[rev-vdW-DF2 on r2SCAN+rVV10 geometries] one Re adatom on a free-standing one-layer h-BN sheet with a single B vacancy whose 3 rim atoms are O in place of the host atoms (remark: the same calculation in r2SCAN+rVV10 missed its lab check; a second code binds it more weakly): E_ads at the most favorable site, referenced to the isolated atom, positive for binding = 0.58 eV
[r2SCAN] amorphous InGaZnO4 of low density (4.75 g/cm³), O atom (bonded to 2 In and 1 Zn; 2.16 Å from the defect) at interstitial H (charge +1; as a hydroxyl; nearest metals Ga at 2.4 Å, In at 2.7 Å, Zn at 2.9 Å, In at 2.9 Å and Zn at 3.2 Å) (remark: not checked against measurements; a learned potential made the glass; without the cell's charged background, about 0.2 eV higher per unit of positive charge; with the core hole its sign may differ): initial-state contribution to the O 1s binding energy shift from the average over O atoms in the defect-free film = -0.45 eV, initial-state contribution to the O 1s binding energy shift, referenced to the same atom with no defect present = 0.52 eV
[r2SCAN+rVV10] gallium-doped Hf0.75Zr0.25O2 in the polar Pca2_1 phase, Ga on 6.25% of cation sites with compensating V_O on 1.56% of O sites, zero pressure, one Hf23Zr7Ga2O63 SQS: average low-frequency dielectric constant at constant strain = 23.1, static relative permittivity εr along the long axis a at constant strain = 19.5, εb at fixed strain (static) = 23.8, static relative permittivity εr along the polar c-axis at constant strain = 25.9
[HSE06 on r2SCAN geometries] amorphous In2O3, In atom (neighbours O at 2.05, 2.13, 2.17 and 2.20 Å; H at 1.82 Å; nearest metal In at 3.24 Å; 1.82 Å from the defect) at interstitial H (charge -1; as H on metal; nearest metals In at 1.8 Å, In at 2.0 Å, In at 2.5 Å, In at 3.3 Å and In at 3.7 Å) (remark: such values missed their lab check, which had only other elements; a learned potential made the glass; usually not the lowest form at this charge; the sign means little, as η is near 1): C_Q (e²qQ/h) of ¹¹⁵In = -138 MHz, electric-field-gradient (EFG) asymmetry η = 0.92
[HSE06] ZrHfO4 (Pc), interstitial carbon diffusion, an ordered alloy, path: the lowest for long-range travel along one line, charge -2 (remark: a rival form or path lies close; not checked against measurements): pressure derivative of the migration barrier, dE_m/dP = -2.5 Å3, ∂Em/∂ε_biax in the (001) plane, tensile strain positive = -24 meV/%, strain derivative of the migration barrier for uniaxial stress along [100] (tensile strain positive) = -18 meV/%
[RPBE ΔSCF on r2SCAN+rVV10 geometries] bare (0001)-oriented ruthenium surface, Mo atom (in Cl3Mo; bonded to 3 Cl, and to 3 Ru of the surface) of the adsorbed product of the step MoCl4* → MoCl3* + Cl* (earlier: MoCl5 dissociates at its bond to Cl), at a coverage of 0.99/nm² (remark: its lab check passed, but had no case like this; its calibration, in a metal, may not carry over; the product may have lower forms; less sure for a transition metal in a compound): Mo 3d5/2 core-electron binding energy (CEBE) from EF on a scale anchored to one measured line = 228.17 eV
[r2SCAN+rVV10] hydrogenated amorphous silicon carbide (SiC:H) with 42% H (modelled as Si40C44H60), one NH3 molecule, at one cell's bottleneck, centred 1.63 Å from the nearest atom of the undisturbed glass, closest contact H to H 1.65 Å (remark: not checked against measurements; the glass is a bond-switching model; a lower path may be missing): bottleneck energy of the easiest permeation path through the glass, relative to the permeant in vacuum = 0.82 eV, diffusion barrier (highest point on the lowest-barrier path through the glass, relative to the lowest-energy site) = 1.19 eV, change in the permeation barrier due to zero-point motion = 0.09 eV
[transition-state theory with Eckart tunneling on PBE0-D3(BJ)//ωB97X-D3(BJ)] gas-phase formation of BBr2SiH3 and SiH3Br from BBr3 and Si2H6 by silylation (remark: not checked against measurements): log10 rate constant (cm3 molecule-1 s-1, 100 °C, high-P limit) = -32.1, log10 rate constant (cm3 molecule-1 s-1, 200 °C, high-P limit) = -28.4, log10 rate constant (cm3 molecule-1 s-1, 300 °C, high-P limit) = -26.0, log10 rate constant (cm3 molecule-1 s-1, 400 °C, high-P limit) = -24.4